Simulation summary

- Ba2LuAsO6 (Fm-3m): MACE-MPA-0 (machine-learned potential) bulk modulus B 139 GPa
- Ba2Pd3Ga (Pmm2): MACE-MPA-0 (machine-learned potential) bulk modulus B 46 GPa
- ordered AlAs0.2Sb0.8 (I-4m2): PET-OMAD-S (machine-learned potential) bulk modulus B 54 GPa
- Mg4ZnCdO6 (C2/m): DFT (LDA) bulk modulus B 169 GPa
- Al4SnAs2Se (I-42m): PET-MAD-S 1.6 (machine-learned potential) bulk modulus B 60 GPa
- TaNi2Si3 (P-4m2): SevenNet-l3i5 (machine-learned potential) bulk modulus B 184 GPa
- Y2Mn2CoRuGe4 (C222): DFT (PBEsol) bulk modulus B 133 GPa
- LaZnAl3 (I-4m2): DFT (PBEsol) bulk modulus B 75 GPa
- Al7P2As2Sb3 (R3m): PET-OMat-S (machine-learned potential) bulk modulus B 60 GPa
- Bi2S2Se (Immm): PET-OMat-S+D3(BJ) (machine-learned potential) bulk modulus B 36 GPa
- HfZrPt2S8 (C2/m): HSE06+D3(BJ) bulk modulus B 55 GPa
- Zn7Rh (Fm-3m): DFT (PBEsol) bulk modulus B 125 GPa
- ScPt2Zn (P4/mmm): PET-OMAD-S (machine-learned potential) bulk modulus B 158 GPa
- Ag4TiTe3S (Cm): DFT (PBEsol) bulk modulus B 49 GPa
- CaSc2AlO (P4/mmm): HSE12s bulk modulus B 88 GPa
- Sr2ZrPbO6 (P21/c): DFT (PBEsol) bulk modulus B 141 GPa
- Cd4HgZnS6 (P3m1): Stillinger-Weber (force field) bulk modulus B 69 GPa
- In2Ga2SSe3 (Cm): PET-OMat-S+D3(BJ) (machine-learned potential) bulk modulus B 30 GPa
- MnGa2O4 (manganese gallium oxide) (I-4): DFT (PBEsol) bulk modulus B 90 GPa
- ordered Ti2Mg0.75Cd0.25 (C2/m): DFT (r2SCAN) bulk modulus B 82 GPa
- Au3Ag4 (Immm): DFT (PBEsol) bulk modulus B 143 GPa
- CsK4ClI4 (Immm): DFT (PBEsol) bulk modulus B 12 GPa
- Zr3Bi2 (R-3m): PET-OMat-S (machine-learned potential) bulk modulus B 75 GPa
- YAlN2 (P3m1): PET-OMat-S (machine-learned potential) bulk modulus B 129 GPa